Simulation summary

| formula | functional | result |
|---|---|---|
| Cmcm YGe(010) on Pnnm CrB4(001) | r2SCAN+rVV10 | work of separation (WoS) 2.90 J m⁻²; minimum interfacial distance 2.14 angstrom; contact potential Vc -0.436 eV |
| TiO2(110) (P42/mnm) with a GeO2(110) (P42/mnm) overlayer, lattice match 2 | r2SCAN+rVV10 with HSE06 band edges | valence band discontinuity ΔEv (positive if higher in GeO2) -0.0885 eV; conduction band discontinuity ΔEc (positive if higher in GeO2) 0.287 eV |